Computed values

Task: estimate the DFT (r2SCAN) result for the orthorhombic MgCdSSe(010) surface (space group Pmc2_1, No. 26) (d_slab = 14.4 Å).
Answer: calculated bandgap energy 2.3 eV

Q: What does hybrid DFT (HSE06) give for rhombohedral Zn-Ga compound Zn3Ga5 (space group R-3m, No. 166)?
A: The calculated bandgap energy is 0.0 eV.

Task: estimate the HISS result for the tetragonal Ti-Cu compound Ti3Cu2(110) surface (space group I4/mmm, No. 139) (d_slab = 8.7 Å).
Answer: calculated bandgap energy 0.0 eV

Task: estimate the HSEsol result for tetragonal Cs2SnCl4Br2 (space group I4/mmm, No. 139).
Answer: calculated bandgap energy 3.4 eV

Q: What does DFT (r2SCAN) give for the (100) surface of Na3LiWO5 (space group P-1) (10.4 Å film)?
A: The calculated bandgap energy is 2.9 eV.

Q: What does DFT (r2SCAN) give for the (100) face of orthorhombic SrO2 (strontium oxide) (space group Cmcm, No. 63) (d_slab = 5.2 Å)?
A: The calculated bandgap energy is 3.0 eV.

Q: What does hybrid DFT (HSE06) give for the hexagonal Ir-Ni compound Ir3Ni(11-20) surface (space group P-6m2, No. 187) (d_slab = 4.0 Å)?
A: The calculated bandgap energy is 0.0 eV.

Q: What does HISS give for a sheet of Sn2NiF6 (space group P-3) (1 layer)?
A: The calculated bandgap energy is 5.7 eV.

Task: estimate the hybrid DFT (HSE06) result for the (001) face of tetragonal Y4Ga2N (yttrium gallium nitride) (space group I4/mmm, No. 139) (d_slab = 7.4 Å).
Answer: calculated bandgap energy 0.0 eV

Q: What does DFT-PBEsol give for monoclinic SrAlP2O8 (space group C2/m, No. 12)?
A: The calculated bandgap energy is 0.0 eV.

Q: What does DFT (r2SCAN) give for ZrCu3 (space group P63/mmc)?
A: The calculated bandgap energy is 0.0 eV.

Q: What does DFT (LDA) give for monoclinic Lu2AlGaC2 (lutetium aluminum gallium carbide) (space group Pm, No. 6)?
A: The calculated bandgap energy is 0.0 eV.